First-principles data

We ran r²SCAN on Eu₂Cu(SO₄)₂(OH)₄ (P2₁/c, no. 14) and found that its NN H–O separation is 0.97 Å, its NN S–O separation is 1.45 Å, its NN Cu–O separation is 1.90 Å and its NN Eu–O separation is 2.39 Å.

We ran r²SCAN on Ni₃Sn (Fm3̄m, no. 225) and found that its shortest Ni–Ni bond length is 2.54 Å and its NN Ni–Sn separation is 2.54 Å.